Computed values

According to r2SCAN ΔSCF on r2SCAN+rVV10 geometries, a C atom (bonded to 2 H, C and Ga; C-C 1.53 Å, C-Ga 2.00 Å) of intact adsorbed GaEt3 on pristine ($\bar{1}$11) facet of m-ZrO$_2$ (adsorption density 0.75 nm⁻²) (remark: not checked against measurements) has a C 1s XPS binding-energy shift relative to C bonded to 2 H, C and Ga in gas-phase TEG of -0.92 eV, an initial-state part of the C 1s binding-energy shift relative to C bonded to 2 H, C and Ga in gaseous triethylgallium of 0.29 eV and a final-state (screening) part of the C 1s shift (relative to C bonded to 2 H, C and Ga in gaseous GaEt3) of -1.21 eV.
At the PBEsol ΔSCF on r2SCAN+rVV10 geometries level, a C atom (in a molecule with no bond to the surface; bonded to 2 H, C and P; one of 3 alike) of intact adsorbed PEt3 on (101) surface of α-cristobalite SiO$_2$ with a single-silanol density of 4.9 nm⁻² (adsorption density 0.61 nm⁻²) (remark: not checked against measurements) shows a core-level C 1s binding-energy shift (relative to C bonded to 2 H, C and P in gaseous PEt3) of 0.13 eV.
According to HSE06 ΔSCF on r2SCAN+rVV10 geometries, a C atom (in a molecule with no bond to the surface; bonded to 2 H and 2 C; one of 2 alike) of intact adsorbed 3-hexyne on surface-hydroxylated (0001) α-Al$_2$O$_3$ (areal density of bridging OH = 15.3 nm⁻²) (adsorption density 0.73 nm⁻²) (remark: not checked against measurements) has a core-level C 1s binding-energy shift (relative to C bonded to 2 H and 2 C in gaseous hexyne) of -1.04 eV.
At the PBEsol ΔSCF on r2SCAN+rVV10 geometries level, a C atom (bonded to H and 2 C; one of 5 alike) of intact adsorbed aniline on amorphous HfO2 with 6.7 OH per nm² (coverage 0.84 per nm²) (remark: not checked against measurements; one small patch, and a learned potential made the glass) shows a core-level C 1s binding-energy shift relative to C bonded to H and 2 C in gaseous aniline, a mean over 5 such atoms of -0.53 eV.
At the HSE06 ΔSCF level, a C atom (bonded to 3 Si at 1.79 to 1.80 Å; 2.3 Å from the defect's centre; 1.0 Å into the 4H-SiC from the interface at the Si face (0001) of 4H-SiC) at a Si vacancy with added 3 H (charge -1; 3.4 Å into the 4H-SiC from the interface at the Si face (0001) of 4H-SiC) in a stack of SiO$_2$ on polar 4H-SiC surfaces (remark: atoms' shifts narrowly missed their lab check; one small model of the interface) shows a C 1s binding energy shift with respect to the same atom without the defect of -2.17 eV.
According to RPBE ΔSCF on r2SCAN+rVV10 geometries, a C atom (in C8H23N2Si; bonded to 2 H, N and C; C-N 1.50 Å, C-C 1.51 Å; one of 2 alike) of reacted SiH2(NEt2)2 (turned into C8H23N2Si (with H from the slab, on Ru)) on Ru(0001) with 1 ML of H in fcc sites (adsorption density 0.63 nm⁻²) (remark: not checked against measurements; other products may be lower) has a core-level C 1s binding-energy shift (relative to C bonded to 2 H, N and C in gaseous SiH2(NEt2)2, after adding the adsorbate-free surface's work function) of 0.36 eV.
At the HSE06 ΔSCF on r2SCAN+rVV10 geometries level, a C atom (in C11H21O2; bonded to 3 H and C; one of 6 alike) of reacted 2,2,6,6-tetramethyl-3,5-heptanedione (enol) (turned into C11H21O2 (with H from the slab, on Si)) on Si(100)-(2×1), with one H on each dimer atom (coverage 0.42 per nm²) (remark: not checked against measurements; other products may be lower) shows a core-level C 1s binding-energy shift (relative to C bonded to 3 H and C in gaseous Hthd, a mean over 6 such atoms) of -0.98 eV.